Simulation summary

Compound & Symmetry & System & Method & Remark & Result \\
\hline
C2Ti2V (001) surface & No. 12 & film 22.1 angstroms in thickness & GGA-PBEsol & - & surface energy 2.74 J/m2 \\
Ag3Au3In2 & No. 156 & neutral Ag_{In} (next to 3 Ag and 6 In), 32-atom simulation cell & r2SCAN+SOC & - & density of states within about 0.4 eV of the Fermi level 0.297 states/eV per atom \\
Cs2BaI4 & C2/m & (010) surface, 5.1 Å film & SG4 & - & electron affinity 1.82 eV \\
Al3Ba2Cu6Eu & No. 12 & - & r²SCAN & - & energy of formation -0.23 eV/atom \\
LaCoPdP2 & - & (110) film, about 8 Å thick ({100} on the underlying tetragonal axes), with Fe for the outermost Co & HSE06 & - & net moment 0.21 μB/atom \\
Bi2Te3-type indium(III) telluride & - & Si_{Te} (6-fold site), substituted fraction x = 1/21 & BEEF-vdW & - & density of states within about 0.4 eV of the Fermi level 0.526 states/eV per atom \\
Cd2S2SeTe3Zn4 & No. 8 & - & GGA-PBEsol & - & energy of mixing from CdZn2STe2 and CdZn2SSe2 in the P3m1 structure 4.829 meV/atom \\
Br5Li3Tl2 & No. 12 & neutral v_{Br} (site 3 of 3), supercell size: 30 atoms, reference: pure elements & r²SCAN & - & defect formation energy 3.58 eV \\
Cu2GaPdSc4 & No. 166 & neutral Cu_{Pd}, supercell size: 32 atoms, reference: pure elements & r²SCAN & - & defect formation energy 1.34 eV \\
Pt4RhTa5 (101) surface & No. 123 & film 8.3 angstroms in thickness & GGA-PBEsol & - & work function 4.61 eV \\
tristrontium dibismuthide & No. 148 & Te_{Bi}, 16.7% Te doping & GGA-PBEsol & - & largest spin moment on one atom 0.044 μB \\
K4CdBi2 & R-3m & (11-20) surface, 9.1 Å film & HSE06 & - & mean distance to the nearest neighbour 3.187 Å; distance between the film's outermost nuclei 6.316 Å; shortest distance between two atoms 2.735 Å \\
AgSnF6 & P-1 & neutral Sn vacancy, 32-atom cell, from the pure elements & r²SCAN & - & defect formation energy 11.51 eV \\
AlCaIr2Zr (100) surface & No. 119 & film 8.4 angstroms in thickness & r²SCAN & - & density of states within about 0.2 eV of the Fermi level 0.496 states/eV per atom \\
S4Se2Sn2V & No. 12 & two-dimensional (2D) nanosheet, 2L & r2SCAN+D3(BJ) & - & net moment 0.11 μB/atom \\
silver antimony telluride & No. 164 & neutral v_{Te} (next to 6 Sb), supercell size: 36 atoms, reference: pure elements & optB88-vdW & doubtful: it includes the strain energy of another functional's geometry & defect formation energy -0.12 eV \\
Cd4SSe6Te3Zn6 & No. 6 & - & HSE06 & - & theoretical band gap 0.72 eV \\
Pd2In3 & P-3m1 & Sn substituting for Pd, 1 in 12 & r²SCAN & - & lattice constant a 4.622 Å; lattice constant c 5.559 Å; mean distance from the doped site to its 11 nearest neighbours 3.010 Å; change in volume per atom 3.116 % \\
Ga2MnRh3 & No. 164 & - & GGA-PBEsol & - & volume 13.4 Å³/atom \\
CHf6N2 & No. 162 & neutral v_{N}, 27-atom simulation cell & MVS & - & density of states within about 0.4 eV of the Fermi level 0.605 states/eV per atom \\
gamma-tungsten trioxide & - & Co_{W} (site 1 of 2), substituted fraction x = 1/8 & GGA-PBEsol & - & lattice constant a 7.618 Å; lattice constant b 7.377 Å; lattice constant c 10.51 Å; mean distance from the doped site to its 6 nearest neighbours 1.865 Å; change in volume per atom -5.393 % \\
Pd2NiSn4 & R-3m & (10-11) surface, 14.4 Å film & HSE06 & doubtful: it includes the strain energy of another functional's geometry & surface energy 0.83 J/m2 \\
CePtSi & No. 109 & - & rev-vdW-DF2 & - & density of states within about 0.2 eV of the Fermi level 1.814 states/eV per atom \\
Ag5F3Br2 & C2/m & (100) surface, 15.4 Å film & HSE06 & - & electron affinity 5.08 eV \\